| crystal | symmetry | case | expt. | theory | remark | result |
|---|---|---|---|---|---|---|
| Pb2HfTiO6 | I4/m | - | - | GGA-PBEsol | - | density 9.532 g/cm³; mean distance to the nearest neighbour 2.110 Å; lattice constant a 5.638 Å; lattice constant c 8.076 Å; mean distance from Pb to its 12 nearest neighbours 2.837 Å |
| NbSn2 | Fddd | (010) surface, 5.0 Å film | - | DFT-LDA | doubtful: it includes the strain energy of another functional's geometry | surface energy 1.29 J/m² |
| orthorhombic tin tungsten oxide (SnWO₅) | #26 | - | - | GGA-PBEsol | - | energy of formation -1.70 eV per atom |
| cubic strontium titanate | - | Pb_{Sr} defect, 1 out of 8 | - | SevenNet-0 (machine-learned potential) | - | substitution energy 4.25 eV |
| rocksalt lead selenide | - | V_{Se}× defect, supercell of 32 atoms, under lead-rich conditions | - | GGA-PBE | doubtful | defect formation energy 1.19 eV |
| coccinite (mercuric iodide) | - | ultrathin sheet, 1-layer slab | bulk HgI2 (P42/nmc): band gap 2.13 eV (300 K) | GLLB-SC | - | calculated smallest direct gap 3.266 eV |
| hexagonal lanthanum iridium boride (LaIr₃B₂) | #191 | - | - | WC | - | density of states within about 0.4 eV of the Fermi level 0.397 states/eV per atom |
| rhombohedral ordered Sc₀.₇₅Al₀.₂₅N(112̄0) slab | #166 | film thickness 7.8 Å | - | PET-OMat-S+D3(BJ) (machine-learned potential) | - | surface energy 3.21 J/m² |